DFT results

Crystal & Symmetry & Case & Method & Result \\
\hline
CaGeSi (11$\bar{2}$0) surface & R3m, No. 160 & film 7.8 angstroms in thickness & GGA-PBE & average nearest-neighbour interatomic distance 2.606 angstrom; height difference between the highest and lowest nuclei in the film 6.323 angstrom; minimum interatomic distance 2.395 angstrom \\
Sn2SSe & Pmc21 & sheet, 2 layers & rev-vdW-DF2 & average nearest-neighbour interatomic distance 2.678 angstrom; vertical distance between the top and bottom atoms 8.631 angstrom; mean interlayer d-spacing 5.720 angstrom \\